When a Ru atom (in C5H5Ru; bonded to 5 C, and to 4 Al of the surface) of the adsorbed product of the step RuCp2 → Ru(C5H5)* + C5H5* on clean Al(111) (adsorbed at an areal density of 0.91/nm²) is calculated with RPBE ΔSCF on r2SCAN+rVV10 geometries (remark: not checked against measurements; the product may have lower forms; less sure for a transition metal in a compound), the core-level Ru 3d5/2 binding-energy shift (relative to Ru bonded to 10 C in gaseous RuCp2, after adding the adsorbate-free surface's work function) is -2.30 eV.